compound	symmetry	system	method	result
NiAs-type magnesium telluride	P6₃/mmc	+1.5% biaxial strain in the (0001) plane, other dimensions held	r2SCAN+D3(BJ)-ATM	strain energy 4.486 meV atom⁻¹; average in-plane stress (tensile positive) 1.791 GPa
barium hexafluoroplumbate	R3̄	+6.75% shear strain between [1-100] and [0001]	PBEsol	strain energy 3.168 meV atom⁻¹; τ 1.010 GPa
ZrTi₂Se₆	P3̄m1	-3.6% uniaxial strain along [1-100], other dimensions held	LAK	calculated electronic band gap 0.00 eV
sodium tin trichloride	R3c	-	PBEsol	C33 17.42 GPa; C44 5.55 GPa; highest Γ-point phonon frequency of the simulation cell 239.0 cm⁻¹; polycrystalline Poisson's ratio ν (Hill average) 0.369; isotropic aggregate VP 2.626 km s⁻¹; transverse wave speed cT in a polycrystalline solid 1.196 km s⁻¹
Ba₂GeSe₄	Ama2	-2.4% biaxial strain in the (001) plane, other dimensions held	PBEsol	lowest zone-center optical phonon frequency (negative if imaginary) 28.36 cm⁻¹; average high-frequency dielectric constant 6.597; n_avg (long-wavelength limit, mean over directions) 2.568
ScAlN2	R-3m	-1.6% uniaxial strain along [11-20]	optB88-vdW	atomic volume 9.8 A^3/atom
SrAu2AgAl2	P-3m1	-	SevenNet-l3i5 (machine-learned potential)	ΔHf -0.49 eV per atom
IrAg₇	Fm3̄m	+1.5% biaxial strain in the (001) plane	PBEsol	atomic volume 16.3 A^3/atom